First-principles data

Heusler Ni2HfAl [Fm-3m, #225], (001)-oriented single crystal, current direction [110], completely diffuse boundary scattering at the surfaces by r2SCAN + a Boltzmann size-effect model (remark: not checked against measurements; its bulk resistivity comes from a calculation that missed its lab check) → film resistivity ρ at t = 5 nm, T = 295 K 43.2 μΩ-cm, film resistivity ρ at t = 10 nm, T = 295 K 40.9 μΩ-cm, film resistivity ρ at t = 20 nm, T = 295 K 39.7 μΩ-cm
orthorhombic B1 Pd2 [Pnnm, #58], (100)-oriented single crystal, current direction [001], completely diffuse boundary scattering at the surfaces by r2SCAN + a Boltzmann size-effect model (remark: not checked against measurements; its bulk resistivity comes from a calculation that missed its lab check) → film resistivity ρ at t = 5 nm, T = 295 K 39.9 μΩ-cm, film resistivity ρ at t = 10 nm, T = 295 K 32.0 μΩ-cm, film resistivity ρ at t = 20 nm, T = 295 K 27.5 μΩ-cm
SrAg2Ge2 [I4/mmm], (101) top surface, current along [010], single crystal with fully diffuse surfaces by r2SCAN + a Boltzmann size-effect model (remark: not checked against measurements; its bulk resistivity comes from a calculation that missed its lab check) → film resistivity ρ at t = 5 nm, T = 295 K 33.5 μΩ-cm, film resistivity ρ at t = 10 nm, T = 295 K 24.5 μΩ-cm, film resistivity ρ at t = 20 nm, T = 295 K 19.8 μΩ-cm
tetragonal Ag2 Ca1 Ge2 [I4/mmm, #139], (110)-oriented single crystal, current direction [1-10], completely diffuse boundary scattering at the surfaces by r2SCAN + a Boltzmann size-effect model (remark: not checked against measurements; its bulk resistivity comes from a calculation that missed its lab check) → film resistivity ρ at t = 5 nm, T = 295 K 33.8 μΩ-cm, film resistivity ρ at t = 10 nm, T = 295 K 23.9 μΩ-cm, film resistivity ρ at t = 20 nm, T = 295 K 18.6 μΩ-cm
nickeline (NiAs) [P63/mmc], (11-20) top surface, current in that plane and perpendicular to [0001], single crystal with fully diffuse surfaces by r2SCAN + a Boltzmann size-effect model (remark: not checked against measurements; its bulk resistivity comes from a calculation that missed its lab check; the lattice has imaginary phonons at 295 K in one or more functionals) → film resistivity ρ at t = 5 nm, T = 295 K 24.8 μΩ-cm, film resistivity ρ at t = 10 nm, T = 295 K 19.7 μΩ-cm, film resistivity ρ at t = 20 nm, T = 295 K 17.3 μΩ-cm
Heusler AgAuZn2, J ⟂ [10-1] within the (111) surface plane, single crystal, Fuchs-Sondheimer-type diffuse surfaces with p = 0 by r2SCAN + a Boltzmann size-effect model (remark: not checked against measurements; its bulk resistivity comes from a calculation that missed its lab check) → film resistivity ρ at t = 5 nm, T = 295 K 15.2 μΩ-cm, film resistivity ρ at t = 10 nm, T = 295 K 10.9 μΩ-cm, film resistivity ρ at t = 20 nm, T = 295 K 8.58 μΩ-cm
AlB2-type vanadium diboride, (11-20)-oriented single crystal, current direction [0001], completely diffuse boundary scattering at the surfaces by r2SCAN + a Boltzmann size-effect model (remark: not checked against measurements; its bulk resistivity comes from a calculation that missed its lab check) → film resistivity ρ at t = 5 nm, T = 295 K 12.1 μΩ-cm, film resistivity ρ at t = 10 nm, T = 295 K 9.26 μΩ-cm, film resistivity ρ at t = 20 nm, T = 295 K 7.75 μΩ-cm
orthorhombic Ru1 Sb1 [Pnma, #62], J ⟂ [001] within the (110) surface plane, single crystal, Fuchs-Sondheimer-type diffuse surfaces with p = 0 by r2SCAN + a Boltzmann size-effect model (remark: not checked against measurements; its bulk resistivity comes from a calculation that missed its lab check) → film resistivity ρ at t = 5 nm, T = 295 K 95.9 μΩ-cm, film resistivity ρ at t = 10 nm, T = 295 K 86.6 μΩ-cm, film resistivity ρ at t = 20 nm, T = 295 K 82.2 μΩ-cm
SrNi3Ge2 [P63/mmc], (11-20) top surface, current along [1-100], single crystal with fully diffuse surfaces by r2SCAN + a Boltzmann size-effect model (remark: not checked against measurements; its bulk resistivity comes from a calculation that missed its lab check) → film resistivity ρ at t = 5 nm, T = 295 K 16.3 μΩ-cm, film resistivity ρ at t = 10 nm, T = 295 K 12.7 μΩ-cm, film resistivity ρ at t = 20 nm, T = 295 K 10.6 μΩ-cm
Al5Mo [R-3c], averaged over orientations, single crystal with fully diffuse surfaces by r2SCAN + spin-orbit coupling + a Boltzmann size-effect model (remark: not checked against measurements; its bulk resistivity comes from a calculation that missed its lab check) → film resistivity ρ at t = 5 nm, T = 295 K 41.1 μΩ-cm, film resistivity ρ at t = 10 nm, T = 295 K 30.9 μΩ-cm, film resistivity ρ at t = 20 nm, T = 295 K 25.4 μΩ-cm, film resistivity ρ at t = 50 nm, T = 295 K 22.1 μΩ-cm
L12 trinickel silicide, monocrystalline, zero surface specularity, mean over crystallographic orientations by RPBE + a Boltzmann size-effect model (remark: not checked against measurements; its bulk resistivity comes from a calculation that missed its lab check) → film resistivity ρ at t = 5 nm, T = 295 K 75.6 μΩ-cm, film resistivity ρ at t = 10 nm, T = 295 K 60.2 μΩ-cm, film resistivity ρ at t = 20 nm, T = 295 K 51.9 μΩ-cm, film resistivity ρ at t = 50 nm, T = 295 K 46.7 μΩ-cm
YRh2Si2 [I4/mmm], (001) top surface, current along [100], single crystal with fully diffuse surfaces by r2SCAN + a Boltzmann size-effect model (remark: not checked against measurements; its bulk resistivity comes from a calculation that missed its lab check) → film resistivity ρ at t = 5 nm, T = 295 K 50.0 μΩ-cm, film resistivity ρ at t = 10 nm, T = 295 K 38.3 μΩ-cm, film resistivity ρ at t = 20 nm, T = 295 K 31.7 μΩ-cm
CaCu5-type LaCu5, (0001)-oriented single crystal, current direction [11-20], completely diffuse boundary scattering at the surfaces by r2SCAN + a Boltzmann size-effect model (remark: not checked against measurements; its bulk resistivity comes from a calculation that missed its lab check; the phonons aren't converged) → film resistivity ρ at t = 5 nm, T = 295 K 44.7 μΩ-cm, film resistivity ρ at t = 10 nm, T = 295 K 39.3 μΩ-cm, film resistivity ρ at t = 20 nm, T = 295 K 36.4 μΩ-cm
Mg2Cu [Fddd], (110) top surface, current along [1-10], single crystal with fully diffuse surfaces, with a the shortest axis and c the longest by r2SCAN + a Boltzmann size-effect model (remark: not checked against measurements; its bulk resistivity comes from a calculation that missed its lab check) → film resistivity ρ at t = 5 nm, T = 295 K 16.0 μΩ-cm, film resistivity ρ at t = 10 nm, T = 295 K 11.8 μΩ-cm, film resistivity ρ at t = 20 nm, T = 295 K 9.27 μΩ-cm
tetragonal La1 Os2 Si2 [I4/mmm, #139], (001)-oriented single crystal, current direction [100], completely diffuse boundary scattering at the surfaces by r2SCAN + a Boltzmann size-effect model (remark: not checked against measurements; its bulk resistivity comes from a calculation that missed its lab check) → film resistivity ρ at t = 5 nm, T = 295 K 51.1 μΩ-cm, film resistivity ρ at t = 10 nm, T = 295 K 39.7 μΩ-cm, film resistivity ρ at t = 20 nm, T = 295 K 33.2 μΩ-cm
half-Heusler MgNiSb [F-43m, #216], (001)-oriented single crystal, current direction [110], completely diffuse boundary scattering at the surfaces by r2SCAN + a Boltzmann size-effect model (remark: not checked against measurements; its bulk resistivity comes from a calculation that missed its lab check) → film resistivity ρ at t = 5 nm, T = 295 K 18.5 μΩ-cm, film resistivity ρ at t = 10 nm, T = 295 K 14.0 μΩ-cm, film resistivity ρ at t = 20 nm, T = 295 K 11.3 μΩ-cm
tetragonal Ni2 Sc1 Si2 [I4/mmm, #139], monocrystalline, zero surface specularity, mean over crystallographic orientations by RPBE + a Boltzmann size-effect model (remark: not checked against measurements; its bulk resistivity comes from a calculation that missed its lab check) → film resistivity ρ at t = 5 nm, T = 295 K 28.5 μΩ-cm, film resistivity ρ at t = 10 nm, T = 295 K 23.3 μΩ-cm, film resistivity ρ at t = 20 nm, T = 295 K 20.6 μΩ-cm, film resistivity ρ at t = 50 nm, T = 295 K 19.1 μΩ-cm
ThCr2Si2-type YIr2Si2, monocrystalline, zero surface specularity, mean over crystallographic orientations by r2SCAN + a Boltzmann size-effect model (remark: not checked against measurements; its bulk resistivity comes from a calculation that missed its lab check) → film resistivity ρ at t = 5 nm, T = 295 K 39.2 μΩ-cm, film resistivity ρ at t = 10 nm, T = 295 K 30.1 μΩ-cm, film resistivity ρ at t = 20 nm, T = 295 K 25.0 μΩ-cm, film resistivity ρ at t = 50 nm, T = 295 K 22.0 μΩ-cm
L10 PtZn [P4/mmm], (100) top surface, current in that plane and perpendicular to [010], single crystal with fully diffuse surfaces by r2SCAN + a Boltzmann size-effect model (remark: not checked against measurements; its bulk resistivity comes from a calculation that missed its lab check) → film resistivity ρ at t = 5 nm, T = 295 K 10.8 μΩ-cm, film resistivity ρ at t = 10 nm, T = 295 K 6.87 μΩ-cm, film resistivity ρ at t = 20 nm, T = 295 K 4.69 μΩ-cm
L10 CuAu [P4/mmm, #123], J ⟂ [001] within the (110) surface plane, single crystal, Fuchs-Sondheimer-type diffuse surfaces with p = 0 by RPBE + a Boltzmann size-effect model (remark: not checked against measurements; its bulk resistivity comes from a calculation that missed its lab check; the lattice has imaginary phonons at 295 K in one or more functionals) → film resistivity ρ at t = 5 nm, T = 295 K 8.02 μΩ-cm, film resistivity ρ at t = 10 nm, T = 295 K 5.94 μΩ-cm, film resistivity ρ at t = 20 nm, T = 295 K 4.69 μΩ-cm
alpha-titanium silicon carbide, (0001)-oriented single crystal, current direction [11-20], completely diffuse boundary scattering at the surfaces by r2SCAN + a Boltzmann size-effect model (remark: not checked against measurements; its bulk resistivity comes from a calculation that missed its lab check) → film resistivity ρ at t = 5 nm, T = 295 K 26.3 μΩ-cm, film resistivity ρ at t = 10 nm, T = 295 K 21.8 μΩ-cm, film resistivity ρ at t = 20 nm, T = 295 K 19.5 μΩ-cm
hexagonal osmium (Os) [P6_3/mmc, #194], monocrystalline, zero surface specularity, mean over crystallographic orientations by RPBE + a Boltzmann size-effect model → film resistivity ρ at t = 5 nm, T = 295 K 13.9 μΩ-cm, film resistivity ρ at t = 10 nm, T = 295 K 10.9 μΩ-cm, film resistivity ρ at t = 20 nm, T = 295 K 9.40 μΩ-cm, film resistivity ρ at t = 50 nm, T = 295 K 8.54 μΩ-cm
orthorhombic B4 Ti3 [Immm, #71], (011)-oriented single crystal, current direction [100], completely diffuse boundary scattering at the surfaces by r2SCAN + a Boltzmann size-effect model (remark: not checked against measurements; its bulk resistivity comes from a calculation that missed its lab check) → film resistivity ρ at t = 5 nm, T = 295 K 14.1 μΩ-cm, film resistivity ρ at t = 10 nm, T = 295 K 11.3 μΩ-cm, film resistivity ρ at t = 20 nm, T = 295 K 9.68 μΩ-cm
L12 TaRh3, monocrystalline, zero surface specularity, mean over crystallographic orientations by r2SCAN + spin-orbit coupling + a Boltzmann size-effect model (remark: not checked against measurements; its bulk resistivity comes from a calculation that missed its lab check) → film resistivity ρ at t = 5 nm, T = 295 K 18.3 μΩ-cm, film resistivity ρ at t = 10 nm, T = 295 K 13.7 μΩ-cm, film resistivity ρ at t = 20 nm, T = 295 K 11.2 μΩ-cm, film resistivity ρ at t = 50 nm, T = 295 K 9.56 μΩ-cm